Computed values

At the r2SCAN+rVV10 level, GeSb2Se4 (R-3m) shows a density ρ of 5.77 g cm⁻³, a ΔE vs. competing phases of 33 meV atom⁻¹ and a cohesive energy per atom of 3.17 eV per atom.
According to DFT-r2SCAN, monoclinic Sr3MgGe2O8 (#14) has a density ρ of 4.88 g cm⁻³, a ΔE vs. competing phases of 14 meV atom⁻¹ and a cohesive energy per atom of 5.38 eV per atom.
As measured, HgReO4 (phase not stated) has a density of 7.23 g/cm³. At the DFT-r2SCAN level, triclinic HgReO4 (#2) shows a density ρ of 7.10 g cm⁻³, a ΔE vs. competing phases of -37 meV atom⁻¹ and a cohesive energy per atom of 4.65 eV per atom.
According to DFT-r2SCAN, rhombohedral RbGeBr3 (#161) has a density ρ of 3.64 g cm⁻³, a ΔE vs. competing phases of 13 meV atom⁻¹ and a cohesive energy per atom of 2.91 eV per atom.
According to r2SCAN+rVV10, orthorhombic Cs2GeCl4 (#63) has a density ρ of 3.36 g cm⁻³, a ΔE vs. competing phases of 15 meV atom⁻¹ and a cohesive energy per atom of 3.35 eV per atom.
Experiment gives Ag2HgI4 (I-4) a density of 6.02 g/cm³. According to DFT-r2SCAN, orthorhombic Ag2HgI4 (#31) has a density ρ of 5.70 g cm⁻³ and a cohesive energy per atom of 1.91 eV per atom.
According to DFT-r2SCAN, monoclinic InGa8Sn (#10) has a density ρ of 6.32 g cm⁻³, a cohesive energy per atom of 2.71 eV per atom and a density of states at the Fermi level of 0.357 per eV per atom.
At the DFT-r2SCAN level, orthorhombic ordered Rb0.5Na0.5MgF3 (#36) shows a density ρ of 3.56 g cm⁻³, a ΔE vs. competing phases of 31 meV atom⁻¹ and a cohesive energy per atom of 4.55 eV per atom.
In the lab, PdTe (P63/mmc) shows a cohesive energy of 626 kJ/mol (heats of formation). In the lab, PdTe (kotulskite, nickeline type, P63/mmc) shows a density of 9.18 g/cm³. At the r2SCAN+rVV10 level, PdTe (R3m) shows a density ρ of 8.69 g cm⁻³, a ΔE vs. competing phases of 5 meV atom⁻¹, a cohesive energy per atom of 3.84 eV per atom and a density of states at the Fermi level of 0.41 per eV per atom.
At the r2SCAN+rVV10 level, Ag2BiI5 (I4/m) shows a density ρ of 5.98 g cm⁻³, a ΔE vs. competing phases of 53 meV atom⁻¹ and a cohesive energy per atom of 2.36 eV per atom.
Experiment gives V2O5 (orthorhombic, Pmmn) a density of 3.35 g/cm³ and a cohesive energy of 3802 kJ/mol (atomization energy at 0 K). According to r2SCAN+rVV10, V2O5 (C2/m) has a density ρ of 3.46 g cm⁻³, a ΔE vs. competing phases of 35 meV atom⁻¹ and a cohesive energy per atom of 5.90 eV per atom.
At the r2SCAN+rVV10 level, hexagonal Sr3HfBi5 (#193) shows a density ρ of 8.68 g cm⁻³, a ΔE vs. competing phases of 44 meV atom⁻¹, a cohesive energy per atom of 3.53 eV per atom and a density of states at the Fermi level of 0.53 per eV per atom.